crystal; symmetry; theory; result
AgPd2AuF8; P-1, No. 2; r2SCAN+rVV10; "mean Bader charge (Ag) 1.18 e; mean Bader charge (Pd) 1.26 e; mean Bader charge (Au) 1.23 e; mean Bader charge (F) -0.62 e"
Mn3GeN; Cmcm; r2SCAN; "field gradient Vzz (Ge) 10.8 ×10²¹ V/m²; field gradient's asymmetry (Ge) 0.77; quadrupole coupling size (Ge) 51.1 MHz; highest NQR line (Ge) 8.08 MHz; field gradient Vzz (N) -0.95 ×10²¹ V/m²; field gradient's asymmetry (N) 0.52"
HfTiN2; I41/amd; r2SCAN; "width of hyperbolic range 0.00 eV; mean interband ε2 from 800 to 2500 nm 14"
PbMg(CO3)2; R-3, No. 148; r2SCAN + SOC; r2SCAN gap with the coupling 4.22 eV